formula  space group  system  theory  ionization energy [eV]
Cd2Zn3S5  Cm  (010) surface, 7.8 Å film  r2SCAN  6.30